Simulation summary

formula; space group; method; result
Na3Mn2PuSe6; C2/m; DFT-r2SCAN; DOS at EF with SOC 0.27 per eV per atom
Ag2SbBr6; Pnnm; r2SCAN+rVV10; resistivity × MFP, worst axis 78.5 ×10⁻¹⁶ Ω m²
Ba2Sr3Si7; P-62m; DFT-r2SCAN; volume per atom 27 Å³ per atom
YPtAuGa2; P4/nmm; DFT-r2SCAN; "volume-normalised absorption cross-section of a small spherical particle in water over 400–700 nm 25 μm²/μm³; volume-normalised absorption cross-section of a small spherical particle in water over 700–1350 nm 4.8 μm²/μm³"
Mg3ZnSn2; Ibam; DFT-r2SCAN; average imaginary part of the interband relative permittivity (800–2500 nm) 15
K3NaV2Cl9; C2/m; r2SCAN+U+rVV10; VB1–VB2 splitting in the spin channel of the VBM 0.40 eV
NaLiHSiB3O8; P2_1/c; DFT-HSE06; "calculated smallest valence-to-conduction band separation at the same k-point 7.22 eV; calculated band gap including spin-orbit coupling 7.22 eV"
Cu2MgSbS4; I-42m; DFT-r2SCAN; "L* value 60; CIELAB a* (+ red, − green) -2; CIELAB b* 0.00; chroma in the CIE L*a*b* colour space 2"
Cs4Pd(PO4)2; P-1; DFT-r2SCAN; volume per atom 21 Å³ per atom
Cs5RbBi2; P-6m2; r2SCAN+rVV10 shifted to the HSE06 gap; "ordinary-ray index of refraction at a wavelength of 589 nm 2.68; nc(589 nm) 2.88"
spinel HgCr2Se4; -; DFT-r2SCAN; DOS(EF) 0.002 per eV per atom
Cs2LiAgF6; P-3m1; DFT-r2SCAN; "effective density of states for holes at T = 300 K 2.4e+21 cm^-3; VB1–VB2 splitting in the spin channel of the VBM 0.00 eV; absolute VBM↑–VBM↓ separation 0.89 eV"